DFT results

With PBEsol on HSE06 geometries, we obtain for the point defect Al_N in aluminum nitride (AlN) (charge +1, spin 3/2, about C3v symmetry, nucleus: Al with 4 Al at 2.37 to 2.39 Å, part of the defect and with the most spin) (remark: the isotropic part lacks core polarization) an isotropic hyperfine parameter a for ²⁷Al of 88.2 MHz and a b(²⁷Al) = (A∥ − A_iso)/2 of -1.01 MHz.
Calculations on the point defect C_O in alpha-alumina (space group R-3c) (charge +3, spin 1/2, about C1 symmetry, nucleus: Al with 5 O at 1.85 to 1.97 Å and 1 C at 2.18 Å, 2.18 Å from the atom with the most spin) with HSE06 (remark: the isotropic part lacks core polarization) yield an isotropic hyperfine parameter a for ²⁷Al of 13.0 MHz and a b(²⁷Al) = (A∥ − A_iso)/2 of 6.03 MHz.
Calculations on the V_N-Al_Si complex in sinoite (disilicon dinitride oxide) (charge +1, spin 1/2, about C1 symmetry, nucleus: Al with 1 O at 1.67 Å and 2 N at 1.78 Å, part of the defect, 3.67 Å from the atom with the most spin) with PBEsol on HSE06 geometries (remark: this charge is never the stable one; not fully relaxed; the isotropic part lacks core polarization) yield an isotropic hyperfine parameter a for ²⁷Al of -1.29 MHz and a b(²⁷Al) = (A∥ − A_iso)/2 of 0.44 MHz.